DFT results

DFT-r2SCAN predicts that Rh2In5 (C2/m) has an average Bader charge of Rh of -0.93 e and an average Bader charge of In of 0.37 e.

DFT-r2SCAN gives Ca2MgGa7 (P-4m2) an average Bader charge of Ca of 1.40 e, an average Bader charge of Mg of 1.50 e and an average Bader charge of Ga of -0.61 e.

DFT-r2SCAN gives BaMgRu2O8 (P-3) an average Bader charge of Ba of 1.68 e, an average Bader charge of Mg of 1.77 e, an average Bader charge of Ru of 2.12 e and an average Bader charge of O of -0.96 e.

r2SCAN+rVV10 gives CsLiReBr6 (P-31c) an average Bader charge of Cs of 0.88 e, an average Bader charge of Li of 0.91 e, an average Bader charge of Re of 1.51 e and an average Bader charge of Br of -0.55 e.